{"compound": "tetragonal DyNbO4", "system": "Li interstitial defect", "method": "r2SCAN, against HSE06's band edges", "remark": "4f levels left out", "donor transition level below the conduction band minimum [eV]": 0.94, "deepest defect level measured from the nearest band edge [eV]": 0.94}
{"compound": "AsLaS", "space_group": "Pnma, No. 62", "method": "r²SCAN", "ρ [g/cm^3]": 5.66, "energy above the lowest-energy combination of other phases [meV atom⁻¹]": -90, "crystal binding energy relative to isolated atoms [eV per atom]": 5.15, "N(E_F) [per eV per atom]": 0.00}
{"compound": "wurtzite InP", "space_group": "P6_3mc, No. 186", "system": "Ni at the In position", "method": "the study of a defect (r2SCAN, against HSE06's band edges)", "energy of formation of the defect with the Fermi energy at the gap centre, in the growth limit that favours it [eV]": 1.89}
{"compound": "A15 Mo3Si", "observed": "Young's modulus 294.2 GPa (293 K)", "method": "r2SCAN+rVV10", "shear modulus of elasticity [GPa]": 144, "modulus of elasticity [GPa]": 368}
{"compound": "Zr4TiN5", "space_group": "I4/m", "method": "r²SCAN", "E_f [eV per atom]": -1.9}
{"compound": "AlN2Ti", "space_group": "R-3m, No. 166", "system": "Cu at infinite dilution", "method": "r²SCAN", "ΔH_sol(Cu) [eV]": 1.26, "Cu solution enthalpy at saturation [eV]": 1.26, "change in supercell volume due to one Cu atom [Å³]": 0.8, "enthalpy of solution at saturation relative to that from the pure element [eV]": 0.00}
{"compound": "TaZn3", "space_group": "Pm-3m, No. 221", "method": "GGA-PBEsol", "ρ [g/cm^3]": 10.82, "energy above the lowest-energy combination of other phases [meV atom⁻¹]": 6, "N(E_F) [per eV per atom]": 0.30}
{"compound": "Tb2SnTe", "space_group": "R-3m", "method": "HSE", "ρ [g/cm^3]": 7.76, "energy above the lowest-energy combination of other phases [meV atom⁻¹]": 15}
{"compound": "Hg4Te3S", "space_group": "P-4m2", "system": "face: (1 1 4)", "method": "r2SCAN+rVV10", "average surface energy γ_avg of the Wulff particle [J/m^2]": 0.23, "surface area fraction of the dominant form on the equilibrium crystal shape [%]": 48, "ECS flatness": 1, "equilibrium crystal shape (ECS) elongation": 1.09, "Wulff shape sphericity Ψ": 0.90, "energy of formation for a particle 5 nanometres in size [eV per atom]": -0.091}
{"compound": "SrTeO4", "space_group": "Pbcn", "system": "(111) surface", "method": "r²SCAN", "adsorption energy of H2O at a cation site [eV]": -1.04, "adsorption energy of CO at a cation site [eV]": -0.30, "adsorption energy difference (CO minus H2O) at a metal or metalloid cation site [eV]": 0.74}
{"compound": "magnetoplumbite-type Ga12O19Sr", "method": "r²SCAN", "computed bandgap energy [eV]": 2.9}
{"compound": "Cu2MgSiTeSe3", "space_group": "Cm", "method": "r2SCAN+rVV10", "E_f [eV per atom]": -0.5}
{"compound": "Nb3GaSi", "space_group": "Pmc21", "system": "(001) surface, sites: 2", "method": "RPA, on RPBE's structures", "ΔE_ads of CO at the RPA level [eV]": -2.35}
{"compound": "NaTe6Zr3", "space_group": "P-31m, No. 162", "method": "rev-vdW-DF2", "computed bandgap energy [eV]": 0.0}
{"compound": "Al4Y3", "space_group": "Immm, No. 71", "method": "r²SCAN", "ρ [g/cm^3]": 3.86, "energy above the lowest-energy combination of other phases [meV atom⁻¹]": 26, "crystal binding energy relative to isolated atoms [eV per atom]": 4.33, "N(E_F) [per eV per atom]": 0.48}
{"compound": "Y3InO", "space_group": "Pm-3m", "method": "r2SCAN+rVV10", "K_0 [GPa]": 90}
{"compound": "ZrAgCd", "space_group": "P63/mmc", "method": "r²SCAN", "K_0 [GPa]": 102}
{"compound": "IrO4Pd(1 0 -1)", "space_group": "P2/m, No. 10", "method": "r²SCAN", "H2 adsorption energy ΔE_ads in the molecular state from r2SCAN [eV]": -0.09}
{"compound": "CaO6SrTi2", "space_group": "Pmc2_1, No. 26", "method": "r²SCAN", "K_0 [GPa]": 157}
{"compound": "K2O3Pb", "space_group": "Cmc2_1, No. 36", "system": "start: r²SCAN", "method": "GW (G0W0 from r2SCAN)", "computed bandgap energy [eV]": 3.5}
{"compound": "BiCl4Rb", "space_group": "P2/c, No. 13", "method": "r2SCAN+rVV10", "magnetic moment per atom [μ_B/atom]": 0.0}
{"compound": "C11b Si2W", "observed": "shear modulus 204 GPa, Young's modulus 468 GPa", "method": "GGA-PBEsol", "shear modulus of elasticity [GPa]": 200, "modulus of elasticity [GPa]": 467}
{"compound": "Mg24Ni3O32PbZn4", "space_group": "I4/mmm, No. 139", "method": "r2SCAN+U", "shear modulus of elasticity [GPa]": 113, "modulus of elasticity [GPa]": 276}
{"compound": "Au2Cu3(1 2 1)", "space_group": "P4/m, No. 83", "method": "PET-MAD, on structures that it relaxed and DFT didn't", "remark": "on (121), O next to Cu, H to Au and Cu", "E_a(H2O(g) dissociative adsorption, MLIP//MLIP) [eV]": 0.55, "dissociation barrier of adsorbed H2O (MLIP, on MLIP-relaxed structures) [eV]": 0.98, "H2O dissociation TS energy from a machine-learning potential on structures it optimized [eV]": 0.55, "H2O dissociation final-state energy E_FS (adjacent fragments, ML potential energies and geometries) [eV]": -0.15}